DFT results

| Formula | Case | Theory | Remark | Transition-state energy above the adsorbed reactants [eV] | Energy of the activated complex with the isolated reactants taken as zero [eV] | Activation barrier for the reverse reaction, starting from the adsorbed products [eV] | Effective activation barrier E_eff (maximum height of any state above any preceding state, desorption included) [eV] |
|---|---|---|---|---|---|---|---|
| (101)-oriented alpha-cristobalite SiO2 with a silanol number of 4.9 OH/nm2 (all single silanols) | reaction O-Si(OEt)3* + H → O-Si(OEt)2(OCHMe)* + H2 (hydrogen abstraction by a radical; following O-H* + Si(OEt)4 → O-Si(OEt)3* + EtOH; the grafted Si is bonded to one O of the surface), 1.63 nm² cell | RPBE//r²SCAN+rVV10 | not checked against measurements | 0.09 | 0.15 | 0.53 | 0.15 |